First-principles data

crystal  symmetry  case  experiment  functional  remark  result
InGaSb₂  Cm  -  -  MACE-MPA-0 (machine-learned potential)  -  lowest q = 0 optical phonon frequency ν_opt (minus sign if imaginary) 39.80 cm^-1
TaWS₂Se₂  P3m1  -  -  PBE+D3(BJ)  -  crystal density 8.408 g/cm3; mean NN distance 2.479 Å; lattice parameter a 3.290 Å; c 24.73 Å; average nearest-neighbor distance at the 6-coordinate W site 2.486 Å
corundum-type titanium(III) oxide  -  +3% biaxial strain in (0001), no Poisson relaxation  -  WC  doubtful  DOS near EF (about ±0.2 eV) 0.377 states/eV per atom
Hf₂PtS₅Se  -  2D form, +2% in-plane uniaxial strain perpendicular to the shortest lattice vector, other dimensions fixed  -  HSE06@PBE  doubtful  valence band maximum below the vacuum level 6.49 eV
CsSrCl₃ (cesium strontium chloride)  Cm  uniaxial ε_[100] = +1.5%, ε⊥ = 0  -  DFT (LDA)  -  theoretical Eg^dir 4.867 eV
Bi₂AuCuS₄  Pm  under biaxial strain of -1.5% in the (001) plane  -  DFT-PBEsol  -  theoretical energy band gap 0.00 eV
InVSe₄  Pmn2₁  -  -  PBE+D3(BJ)  doubtful: the average over energy may be far from the value at the Fermi level itself, and can even change the other way  DOS near EF (about ±0.4 eV) 0.562 states/eV per atom
B20 ruthenium monosilicide  -  -  -  DFT-PBEsol  -  Voigt–Reuss–Hill shear modulus 110.4 GPa; Young's modulus (Voigt–Reuss–Hill average) 285.8 GPa; elastic constant C11 330.4 GPa; elastic constant C12 181.6 GPa; elastic constant C44 143.9 GPa
Mg₂SSe  P3m1  -  -  DFT (LDA)  -  crystal density 2.805 g/cm3; mean NN distance 2.463 Å; lattice parameter a 4.068 Å; c 13.19 Å; average nearest-neighbor distance at the 4-coordinate Mg site 2.486 Å
WNi4  I4/m  -  -  DFT-r2SCAN  doubtful: it includes the strain energy of another functional's geometry  formation enthalpy -0.06 eV/atom
MnP-type iron monophosphide  Pnma  -  formation enthalpy -28 kcal/mol (298 K)  MACE-MPA-0 (machine-learned potential)  -  formation enthalpy -0.63 eV/atom
Al₂PAs  Cm  -  -  DFT-PBEsol  -  harmonic average of the effective mass of holes over crystal directions 0.289 m0
TaSi₃C₂Ge₂  P3m1  at a pressure of 4 GPa  -  DFT-PBE  -  atomic volume 14.1 A^3/atom
PtNi₃GeSi₃  Pm  uniaxial strain ∥ [100]: +1.5%  -  DFT-PBEsol  -  lattice parameter a 5.344 Å; b 3.392 Å; c 5.735 Å; crystal density 8.435 g/cm3; mean NN distance 2.323 Å; minimum first-shell coordination distance d_min of Ge 2.361 Å
AlBNSb  Pmm2  -  -  PBE+D3(BJ)  -  formation enthalpy -0.03 eV/atom
SnGeSi₄  Cm  uniaxial strain ∥ [100]: +0.8%  -  DFT-PBEsol  -  DOS near EF (about ±0.4 eV) 0.048 states/eV per atom